Computed values

We ran HSE06 on a (010) slab of AlScGe [Cmcm, orthorhombic] (4.9 Å film) and found that its calculated band gap is 0.0 eV. When TiNiCo2Al10 [I4/mmm] is calculated with optB88-vdW, the calculated band gap is 0.0 eV. We ran PBEsol on a (11-20) slab of CuNiSr₂P₂ [P-6m2, hexagonal] (5.9 Å film) and found that its calculated band gap is 0.0 eV. We ran r2SCAN on the (11-20) surface of In3GaAsSb3 [R3m] (11.2 Å film) and found that its calculated band gap is 0.7 eV.